{"compound": "gaseous Cu(PH3)⁻", "system": "singlet, in loosely held pieces, anion of: (phosphine)copper", "method": "ωB97X-D3(BJ)", "Hirshfeld charge on the Cu atom [e]": -0.86}